First-principles data

[r2SCAN+rVV10] cubic ZrRh3 (111) grown on hexagonal MoS2 (0001): closest atomic contact across the interface = 2.31 Å, dipole-induced potential shift at the interface = -0.26 eV
[r2SCAN+rVV10] Pnma SrZrO3(001), distorted by relaxation, on Im-3m Nb(110) (remark: it rests on a soft mode; an idealized interface; this method failed its lab check): relaxed-ion A/C of the interface = -0.3 m²/F, additional equivalent oxide thickness (EOT) including ionic relaxation = -0.1 Å
[r2SCAN+rVV10] bcc Nb (110) grown on tetragonal SrTiN2 (001): closest atomic contact across the interface = 2.11 Å, dipole-induced potential shift at the interface = 3.46 eV
[r2SCAN+rVV10] cubic ZnS (110)/tetragonal Si3Ge (112) [diamond structure (110)] interface, fit 4 (remark: this method missed its lab check): ΔE_v (ZnS relative to Si3Ge) = -1.72 eV, ΔE_c (ZnS relative to Si3Ge) = 0.53 eV
[r2SCAN+rVV10] α-Pt2Si (101) grown on trigonal CaO2H2 (0001): closest atomic contact across the interface = 2.41 Å, dipole-induced potential shift at the interface = 0.79 eV
[HSE06 with spin–orbit coupling] In0.5625Ga0.4375As0.0625P0.9375/In0.25Al0.75As0.8125P0.1875, pseudomorphic on GaAs(001): ΔE_c (In0.25Al0.75As0.8125P0.1875 relative to In0.5625Ga0.4375As0.0625P0.9375) = 0.095 eV, ΔE_v (In0.5625Ga0.4375As0.0625P0.9375 relative to In0.25Al0.75As0.8125P0.1875) = -0.006 eV, computed band gap E_g of In0.5625Ga0.4375As0.0625P0.9375 = 1.766 eV, computed band gap E_g of In0.25Al0.75As0.8125P0.1875 = 1.855 eV
[r2SCAN+rVV10] tetragonal CoPt (100) grown on orthorhombic ZnSb (100): closest atomic contact across the interface = 2.49 Å, dipole-induced potential shift at the interface = 0.08 eV
[r2SCAN+rVV10 with HSE06 band edges] bilayer with HfNCl on top of PtSe2 (remark: this method failed a lab check: barrier for holes): ΔE_v (PtSe2 relative to HfNCl) = 1.630 eV
[HSE06 with spin–orbit coupling] Al0.6875Ga0.3125Sb/GaP0.0625Sb0.9375 on InAs(001): ΔE_c (GaP0.0625Sb0.9375 relative to Al0.6875Ga0.3125Sb) = -0.459 eV, ΔE_v (Al0.6875Ga0.3125Sb relative to GaP0.0625Sb0.9375) = -0.260 eV, computed band gap E_g of Al0.6875Ga0.3125Sb = 1.298 eV, computed band gap E_g of GaP0.0625Sb0.9375 = 0.579 eV
[r2SCAN+rVV10] hexagonal SrPd5 (10-10) grown on cubic RbBr (100) (remark: this method failed a lab check: work of separation): W_sep = 0.58 J/m2
[r2SCAN+rVV10] Au (001) deposited on KCl (001) (remark: this method failed a lab check: a work of adhesion's change between two substrates): W_sep = 0.43 J/m2, interfacial work of adhesion (bounded above by 2γ of the metal) = 0.43 J/m2, wetting angle = 134 deg
[r2SCAN] crystalline CuNi deposited on a-ZrO2 (remark: a learned potential made the glass): vacuum WF of the gate electrode with the dielectric removed = 5.027 eV, unrelaxed work of adhesion = 1.266 J/m2